{"formula": "amorphous InGaZnO_x (In/Ga/Zn molar ratio 4/1/1)", "case": "In atom (bonded to 6 O; 3.64 Å from the defect) at interstitial H (charge -1; as a hydroxyl; nearest metals Ga at 2.4 Å, In at 2.6 Å, In at 2.7 Å, In at 2.8 Å and In at 3.2 Å)", "xc": "r²SCAN", "remark": "such values missed their lab check, which had only other elements; a learned potential made the glass; metals trap two of the electrons, and in HSE06 such forms are almost never as stable as charge +1; includes a lasting rearrangement of the glass", "C_Q (e²qQ/h) of ¹¹⁵In [MHz]": 240, "η (EFG)": 0.24}
{"formula": "InGaZnO₄ with an amorphous structure", "case": "In atom (bonded to 5 O; 2.78 Å from the defect) at interstitial H (charge -1; as H on metal; nearest metals Zn at 1.7 Å, In at 1.8 Å, Zn at 2.8 Å, In at 2.8 Å and Ga at 2.9 Å)", "xc": "LAK on r2SCAN geometries", "remark": "such values missed their lab check, which had only other elements; a learned potential made the glass; usually not the lowest form at this charge", "C_Q (e²qQ/h) of ¹¹⁵In [MHz]": 244}